Calculated properties

- NiSb2F12 (space group P-1), (001) surface, ending in F over F, F and Sb: r2SCAN+U+rVV10 cleavage energy 18.9 meV Å⁻², mean in-plane tensile surface stress 0.0 N/m
- BaSr3Ir (space group P21), (001) surface, ending in BaSr over Ir: r2SCAN+rVV10 cleavage energy 43.0 meV Å⁻², mean in-plane tensile surface stress 0.2 N/m
- AgCrP2S6 (space group P2/c), (100) surface, ending in S over 2 S: r2SCAN+rVV10 cleavage energy 17.8 meV Å⁻², mean in-plane tensile surface stress 0.0 N/m
- SrCaSn(PO4)2 (001) (space group P2_1/m), Sn-terminated, with O beneath: DFT-r2SCAN cleavage energy 10.1 meV Å⁻², energy of occupied surface states above the valence band maximum 0.11 eV, mean in-plane tensile surface stress -0.1 N/m
- TiOCl (001) (space group Pmmn), Cl-terminated, with Ti beneath: r2SCAN+U+rVV10 cleavage energy 14.9 meV Å⁻², mean in-plane tensile surface stress 0.0 N/m
- h-BN (0001) (space group P6_3/mmc), BN-terminated, with BN beneath: r2SCAN+rVV10 cleavage energy 25.5 meV Å⁻², mean in-plane tensile surface stress 0.1 N/m
- TaSe2 (0001) (space group R-3m), Se-terminated, with Ta beneath: r2SCAN+rVV10 cleavage energy 24.0 meV Å⁻², mean in-plane tensile surface stress -0.2 N/m
- InGeTaS5 (space group P-1), (101) surface, ending in 3 S over InS2: DFT-r2SCAN cleavage energy 4.1 meV Å⁻², mean in-plane tensile surface stress 0.0 N/m
- Y3C2 (0001) (space group R-3m), Y-terminated, with C beneath: r2SCAN+rVV10 cleavage energy 81.3 meV Å⁻², mean in-plane tensile surface stress -0.2 N/m
- VOCl (space group Pmmn), (001) surface, ending in Cl over V: r2SCAN+U+rVV10 cleavage energy 15.4 meV Å⁻², mean in-plane tensile surface stress 0.1 N/m
- C4H16I4N2O2Pb (100) (space group P2_1/c), OH-terminated, with H, H and H beneath: r2SCAN+rVV10 cleavage energy 20.4 meV Å⁻², mean in-plane tensile surface stress 0.1 N/m
- Y2Ti2O5Te2 (space group I4/mmm), (001) surface, ending in Te over Y: r2SCAN+rVV10 cleavage energy 22.4 meV Å⁻², mean in-plane tensile surface stress 0.2 N/m
- Ge2As2Te5 (0001) (space group P-3m1), Te-terminated, with As beneath: r2SCAN+rVV10 cleavage energy 20.7 meV Å⁻², mean in-plane tensile surface stress 0.3 N/m
- rhombohedral Bi2Te3 (0001) (space group R-3m), Te-terminated, with Bi beneath: r2SCAN+rVV10 cleavage energy 19.2 meV Å⁻², mean in-plane tensile surface stress 0.2 N/m
- Mg2Ga2SeS4 (0001) (space group P-3m1), S-terminated, with Ga beneath: r2SCAN+rVV10 cleavage energy 16.2 meV Å⁻², mean in-plane tensile surface stress 0.1 N/m
- C15H10AgN5O4 (space group P21), (001) surface, ending in H (out of CH) over H, C, C (out of CH) and H: r2SCAN+rVV10 cleavage energy 17.0 meV Å⁻², mean in-plane tensile surface stress 0.0 N/m